crystal; symmetry; case; theory; result
Ga3AlP2Sb2; P3m1; neutral Sb vacancy (next to 3 Al and 1 Ga), 32-atom cell; DFT (LDA); electronic density of states near the Fermi level (within about 0.4 eV) 0.159 states/eV per atom
D88 Zr5Si3; -; Cr atom occupying a Zr lattice site (8-fold site), 5% Cr-doped; DFT-PBEsol; electronic density of states near the Fermi level (within about 0.4 eV) 0.566 states/eV per atom
Zr3Pd12In; P4/mmm, No. 123; neutral Zr vacancy (site 1 of 2), 32-atom supercell; DFT-r2SCAN; electronic density of states near the Fermi level (within about 0.4 eV) 0.533 states/eV per atom
Co2FeAl; Fm-3m; W substituting for Al, 1 in 8; MS-B86bl; "electronic density of states near the Fermi level (within about 0.4 eV) 0.249 states/eV per atom; DOS spin polarization near E_F 50.25 %; net spin magnetic moment per cell 43 μB; highest spin magnetic moment among all atomic sites 2.895 μB"